First-principles data

PBE run on In2CTe [R-3m], at 1 GPa finished: volume strain εV = -1.376 %
r2SCAN run on TaPtGe [P4/nmm], at 6 GPa finished: volume strain εV = -3.488 %
PBEsol run on GdCuInO4 [I4mm], at 4 GPa finished: volume strain εV = -2.443 %
r2SCAN run on MoRuN [I-4m2], at 12 GPa finished: volume strain εV = -3.919 %
r2SCAN run on Ta3W2C5 [R-3m], at 6 GPa finished: volume strain εV = -1.626 %
PBEsol run on YInAlN3 [I4mm], at 7.5 GPa finished: volume strain εV = -3.829 %
r2SCAN+D3(BJ) run on 1T-HfSe2, at 1 GPa finished: volume strain εV = -3.000 %
LDA run on MgCdZn2O4 [P3m1], at 4 GPa finished: volume strain εV = -2.708 %
PBEsol run on TiTa [P3m1], at 1.5 GPa finished: volume strain εV = -0.926 %
PBEsol run on NaYBi6 [P4/mmm], at 6 GPa finished: volume strain εV = -8.833 %
PBE run on Mn3Co3AsSbP [P-6], at 5 GPa finished: volume strain εV = -3.026 %
PBE run on anatase TiO2 [I41/amd], at 8 GPa finished: volume strain εV = -4.330 %
PBE run on AgCuCl2 [R3m], at 6 GPa finished: volume strain εV = -13.93 %
PBEsol run on Zn2Al2O5 [P63/mmc], at 8 GPa finished: volume strain εV = -3.878 %
PBE+D3(BJ) run on MoNbSe4 [P-6m2], at 8 GPa finished: volume strain εV = -10.20 %
PBEsol run on WC-type NbN [P-6m2], at 12 GPa finished: volume strain εV = -3.255 %